Crystal; Space group; Case; Functional; Remark; Result
AuLaAs; P3m1; (11-20) face, 4.4 Å film; DFT-HSE06; -; WF 4.0 eV
TiZrSi2; Pmn21; (100) face, 5.6 Å film; DFT (LDA); doubtful: it includes the strain energy of another functional's geometry; surface energy σ 2.2 J/m²
Co3Pd; Pm-3m; (111) surface, 6.2 Å film; EAM (force field); -; surface energy σ 1.8 J/m²
antiperovskite SnCo3C; -; -; PBEsol+DMFT; -; "maximum PM-phase persistent d-shell moment 0.303 μB; max. instantaneous d moment 1.430 μB"
GaTi2C MAX phase; P63/mmc; molybdenum replacing titanium (Mo_Ti), 1 in 16; DFT-HSE06; -; DOS near EF (about ±0.4 eV) 0.262 states/eV per atom
Heusler NbCo2Al; Fm-3m; Mo substituting for Nb, 1 in 8; DFT-r2SCAN; -; "a-axis length 5.927 Å; average distance from the dopant site to its 8 nearest neighbors 2.542 Å; volume change per atom -0.412 %"
Cs4RhO4; C2/m; P substituting for O, 1 in 16; DFT-HSE06; -; "mean separation between the doped site and its nearest neighbour (NN) 1.584 Å; volume change per atom 7.452 %"
K3Ta2NbO9; Cmmm; neutral Ta vacancy, 30-atom cell; DD-RSH-CAM; doubtful; calculated max. energy gap near EF 1.584 eV